Calculated properties

We ran rev-vdW-DF2 on the CH2NCCH adsorbate on the Al/Co-terminated CoAl(110) facet and found that its closest C(ads)–Co(surf) contact is 1.88 Å, its closest C(ads)–Al(surf) contact is 2.17 Å, its closest N(ads)–Al(surf) contact is 2.20 Å, its longest intra-adsorbate C-H bond length is 1.11 Å, its C-C bond length of the adsorbed species is 1.41 Å and its longest intra-adsorbate C-N bond length is 1.44 Å.